First-principles data

alpha-SnO (P4/nmm), Y on Sn's site next to interstitial H, charge 0, C4v symmetry by HSE06 at r²SCAN's lattice => bond length H-Y (at the defect) 2.062 Å